cassiterite (tin dioxide), Ni-on-Sn substitution, charge -2, spin 1, about D2h symmetry, nucleus: Ni with 6 O at 2.08 to 2.09 Å, part of the defect and with the most spin by PBEsol on HSE06 geometries (remark: not checked against measurements; not a gapped ground state in this method) → nickel-61 quadrupolar coupling constant C_Q 8.61 MHz
sapphire (alumina), Ni-on-Al substitution, charge 0, spin 1/2, about C1 symmetry, nucleus: Ni with 6 O at 1.87 to 2.01 Å, part of the defect and with the most spin by r2SCAN on HSE06 geometries (remark: not checked against measurements) → nickel-61 quadrupolar coupling constant C_Q 51.7 MHz